Simulation summary

compound; symmetry; method; polaronic electron mass [m₀]
barium trisulfide (BaS3); P-42_1m; r2SCAN+rVV10 and r2SCAN; 1.0